{"compound": "CrH2", "space_group": "I4/mmm", "system": "(101) surface", "method": "r²SCAN", "work function φ [eV]": 4.3}
{"compound": "RbCO2N4", "space_group": "C2/c, monoclinic", "method": "r2SCAN+rVV10", "shear modulus G [GPa]": 9, "Young's modulus [GPa]": 25}
{"compound": "Sc2FeCoRu2Sb2", "space_group": "P-4m2", "method": "r²SCAN", "density [g/cc]": 8.79, "ΔE vs. competing phases [meV atom⁻¹]": 241, "cohesive energy [eV atom⁻¹]": 4.81, "N(EF) [per eV per atom]": 0.21}
{"compound": "Ag3B2", "space_group": "P4/mbm, tetragonal", "method": "r²SCAN", "atomic volume [Å³/atom]": 13}